DFT results

ordered WSe₁.₂₅S₀.₇₅ (Cm, no. 8), substitutional P impurity at the S site (PS) (site 1 of 3), 1 in 6 by SevenNet-0+D3(BJ) (machine-learned potential) -> substitution energy E_sub 1.00 eV
stannous oxide (Pmn2₁, no. 31), two-dimensional (2D) nanosheet, 2 layers by HSE -> ionization potential 5.76 eV; vs experiment: SnO (P4/nmm): ionisation energy = 4.65 eV (film, p-type, measured in air, photoelectron spectroscopy in air)
GaAl4Sb5 (Imm2), (010) surface, 10.9 Å film by r²SCAN -> calculated band gap 0.81 eV; vs experiment: Al0.8Ga0.2Sb (alloy, F-43m): band gap = 1.49 eV (300 K, cast ingot, p-type 8.6e17 to 2.8e18 cm-3, optical)
TaWMo (Fmm2), (010) surface, 9.2 Å film by GGA-PBE -> mean nearest-neighbour (NN) spacing 2.734 Å, film thickness measured between the outermost atomic centers 6.979 Å, min. internuclear distance 2.703 Å
NiFe₂ (P3̄m1, no. 164), substitutional Cu impurity at the Ni site (CuNi), 1 in 9 by GGA-PBEsol -> substitution energy E_sub 0.34 eV
Ga₅InSe₄S₂ (Cm, no. 8), two-dimensional (2D) nanosheet, 2 layers by PBE+D3(BJ) (remark: doubtful) -> CBM depth below vacuum 4.05 eV
B1 cesium iodide, (001) face, 3.8 Å film by GGA-PBEsol -> mean nearest-neighbour (NN) spacing 3.822 Å, film thickness measured between the outermost atomic centers 0.000 Å, min. internuclear distance 3.822 Å
MoHfN₂ (P6̄m2, no. 187), (112̄0) face, 4.4 Å film by GGA-PBE -> CBM depth below vacuum 3.39 eV